First-principles data

## AuInTe2 [#160]
r²SCAN results
density of states within about 0.4 eV of the Fermi level: 0.193 states/eV per atom

## Zr2TiN3 [#71]
GGA-PBE results
density of states within about 0.4 eV of the Fermi level: 0.404 states/eV per atom
Drude plasma energy (mean over directions): 7.391 eV
resistivity times mean free path, ρλ (mean over directions): 7.130 10⁻¹⁶ Ω m²
energy of mixing from ZrN and TiN in the Fm-3m structure: 48.02 meV/atom